crystal & symmetry & theory & atomic volume [Å³ per atom] \\
\hline
orthorhombic intermetallic NbMoRuPt & Ama2, No. 40 & SevenNet-0 (machine-learned potential) & 15.9 \\